DFT results

We ran DFT-r2SCAN on Li3Ni3Sn2 [R3m] and found that its wavelength (dip in reflectance) is 400 nm and its reflectance (dip in reflectance) is 32 %.

We ran DFT-r2SCAN on Li2MgHg4Cd [R-3m] and found that its wavelength (dip in reflectance) is 600 nm and its reflectance (dip in reflectance) is 77 %.

We ran DFT-r2SCAN on Zr3AuC2 [P63/mmc] and found that its wavelength (dip in reflectance) is 450 nm and its reflectance (dip in reflectance) is 44 %.

We ran DFT-r2SCAN on AlFe2Ge [P4/mmm] and found that its wavelength (dip in reflectance) is 520 nm and its reflectance (dip in reflectance) is 42 %.